Computed values

We ran r²SCAN on ZrNi2Pt in Cmcm, orthorhombic and found that its shear elastic modulus is 80.4 GPa, its Young's modulus is 213 GPa, its Poisson coefficient is 0.33, its D_calc is 11.9 g cm⁻³, its K is 204 GPa and its universal elastic anisotropy index is 0.26.
When Hg2GeS4 in I-42m is calculated with r2SCAN+rVV10 shifted to the HSE06 gap, the ordinary refractive index at 589 nm is 2.94 and the real part of the refractive index for E ∥ c at 589 nm is 2.75.